LDA predicts that tetragonal La2Ni3AlGe4 [P-4m2] (remark: doubtful: it includes the strain energy of another functional's geometry) has a formation energy of -0.74 eV per atom.

SevenNet-0 (machine-learned potential) predicts that CaZn2TeO6 [R3] has a formation energy of -1.68 eV per atom.

r2SCAN+SOC gives rhombohedral Li2CaAg2P2 [R-3m] (remark: doubtful: it includes the strain energy of another functional's geometry) a formation energy of -0.70 eV per atom.

r2SCAN gives hexagonal ordered W0.25Mo0.75Ru [P-6m2] a formation energy of 0.10 eV per atom.

mBEEF gives monoclinic SnSSe [C2/c] (remark: doubtful: it includes the strain energy of another functional's geometry) a formation energy of -0.37 eV per atom.

r2SCAN-L gives VTa3NbC5 [R3m] (remark: doubtful: it includes the strain energy of another functional's geometry) a formation energy of -0.63 eV per atom.

PET-OMat-S (machine-learned potential) predicts that monoclinic Ag3In2GaSe6 [C2] has a formation energy of -0.43 eV per atom.

HSE06 gives tetragonal TiTa2NbC4 [P4mm] (remark: doubtful: it includes the strain energy of another functional's geometry) a formation energy of -0.83 eV per atom.

PBEsol predicts that Cu2Ga6AsP3Te4 [Fmm2] has a formation energy of -0.27 eV per atom.

PBEsol gives orthorhombic RuCu6Ni2 [Immm] a formation energy of 0.16 eV per atom.

r2SCAN predicts that tetragonal Zr2TiGe2 [P4/mbm] has a formation energy of -0.85 eV per atom.

BEEF-vdW predicts that Ba2SrTi2O7 [Cmmm] (remark: doubtful: it includes the strain energy of another functional's geometry) has a formation energy of -3.13 eV per atom.

PET-OMat-S (machine-learned potential) predicts that Ti12HfIn3 [Imm2] has a formation energy of -0.09 eV per atom.

PBEsol predicts that monoclinic In6PAs5 [Cm] has a formation energy of -0.19 eV per atom.

r2SCAN gives Ba2LaRh [P4/nmm] a formation energy of -0.35 eV per atom.

PET-OMat-S (machine-learned potential) predicts that monoclinic Au2Ag3Zn6 [C2/m] has a formation energy of -0.06 eV per atom.